Q: What does MACE-MPA-0 (machine-learned potential) give for HfZrSi2O8 (I-4m2) (-1% biaxial strain in the (110) plane)?
A: The volume is 11.1 A^3/atom.

Q: What does HSE03 give for tetragonal B$_2$LiNaO$_4$ (I$\bar{4}$) (I$\bar{4}$ atomic arrangement with 100% mixed pairs)?
A: The computed E$_g$ is 8.39 eV.